Within r²SCAN+rVV10, monoclinic Na3Y2TiTe6 (#12) is found to have an electron density of states mass of 3.0 m_e, an effective density of conduction states at 300 K of 1.3e+20 per cm³, a distance to the next conduction band of its spin of 0.00 eV, a hole mass of 3.7 m_e, a hole density of states mass of 5.7 m_e and an effective density of valence states at 300 K of 3.4e+20 per cm³.

MgRh3Sn2 (Cmmm) was studied in r²SCAN, where its electrons per atom (filled shells, Rh 4d) equals 8.6, its band centre from the Fermi level (filled shells, Rh 4d) equals -2.77 eV, its electrons per atom (filled shells, Sn 5s) equals 1.3, its band centre from the Fermi level (filled shells, Sn 5s) equals -8.88 eV, its electrons per atom (filled shells, Sn 5p) equals 2.7 and its band centre from the Fermi level (filled shells, Sn 5p) equals -4.50 eV.

Within r²SCAN+rVV10, tetragonal Al2Se2S (#109) is found to have an energy above hull of 64 meV/atom, a cohesive energy of 4.21 eV/atom and a density of 3.02 g/cm³.

Within r²SCAN, rhombohedral PdPtAuB (#160) is found to have a plasma frequency of 4.75 eV, a rms Fermi velocity of 7.07 ×10⁵ m/s, a resistivity times mean free path of 16.8 ×10⁻¹⁶ Ω m², a lowest plasma frequency of 4.09 eV, a highest plasma frequency of 5.85 eV and a resistivity times mean free path along best axis of 12.7 ×10⁻¹⁶ Ω m².

orthorhombic Ti6Ir5Cu (#71) was studied in r²SCAN, where its reflectance (450 nm) equals 49 %, its reflectance (550 nm) equals 48 %, its reflectance (633 nm) equals 53 % and its reflectance (650 nm) equals 54 %.

Within r²SCAN+rVV10, rhombohedral ordered Cd0.75Zn0.25Br2 (#166) is found to have a mean Bader basin volume (Cd) of 16.7 Å³, a mean Bader basin volume (Zn) of 11.7 Å³ and a mean Bader basin volume (Br) of 34.0 Å³.

Within r²SCAN, tetragonal Hf2IrAu (#123) is found to have a calculated band gap with spin-orbit coupling of 0.00 eV.

Within r²SCAN, Fe3Pd13 (Amm2) is found to have an elastic constant (C44) of 88.1 GPa, an elastic constant (C55) of 77.4 GPa and an elastic constant (C66) of 96.2 GPa.